Q: What does ωB97M-V/SMD//B3LYP-D4 give for the aqueous oxidation of the Ge-Ge bond of GeH2-Ge on an edge of a ten-atom cage cut from germanium and capped with H, as on a (100) face (a cluster model of germanium) by H2O2 (etchant conc. 1 M, single-step oxidation, 3 added explicit H₂O) (remark: this method missed its lab check; probably too high, as this functional overestimates saddles with a long O-O bond)?
A: The electronic energy of the transition state relative to the separated reactants (2 Ge-O bonds form, Ge-Ge breaks, O-O breaks and H transfer) is 122.2 kJ/mol.